Simulation summary

LAK with a full core hole on r2SCAN geometries predicts that an O atom (neighbours Ga at 1.84 Å (which has 4 O), Ga at 1.85 Å (5 O), Zn at 2.04 Å (4 O)) in non-crystalline InGaZnO₄ formed by cooling at 3 kelvin per picosecond (pristine, quenched model 4, 1 eV broadening, energies calibrated against the measured ZnO peak) (remark: not checked against measurements; a learned potential made the glass) has a peak absorption cross section at the oxygen K edge (1st peak out of 2) of 1.39 Mb and an oxygen K-edge photoabsorption cross section at peak 2 of 2 of 1.18 Mb.